First-principles data

Compound & Symmetry & Theory & Density of states within about 0.2 eV of the Fermi energy [states/eV per atom] \\
\hline
Ge2GaSbSe5 & R3m & rVV10 & 0.254 \\